DFT results

Crystal & Space group & Functional & Remark & ω_max(Γ) [cm^-1] \\
\hline
Hg2 Mg1 Te3 & I4/mmm & GGA-PBEsol & without LO-TO splitting & 172 \\
Ag3 Co1 Cu4 & P2/m & SevenNet-0 (machine-learned potential) & without LO-TO splitting & 226 \\
Ag1 Br1 Cu1 I1 & P3m1 & WC & without LO-TO splitting & 168 \\
Se3 Sn5 Te3 Zn1 & P3m1 & PET-MAD-S 1.6 (machine-learned potential) & without LO-TO splitting & 179 \\
Al5 Nb1 W2 & P4/mmm & PET-MAD-S 1.6 (machine-learned potential) & without LO-TO splitting & 354 \\
CaYIr2Ga & Imm2 & HSE & without LO-TO splitting & 232 \\
Zr2Cu3AgSn4 & C222 & PET-OMAD-S (machine-learned potential) & without LO-TO splitting & 234 \\
Co2 Nb1 Si1 & Fm-3m & GGA-PBEsol & without LO-TO splitting & 289 \\
Rb2PbHfSe4 & P2/m & GGA-PBEsol & without LO-TO splitting & 180 \\
C1 Hg1 Mn2 & R-3m & PET-OMat-S (machine-learned potential) & without LO-TO splitting & 598 \\
Mg1 Pt1 Ru1 Ta1 & F-43m & MACE-MPA-0 (machine-learned potential) & without LO-TO splitting & 310 \\
Sc6Zn5In & Cmmm & PET-MAD-S 1.6 (machine-learned potential) & without LO-TO splitting & 237 \\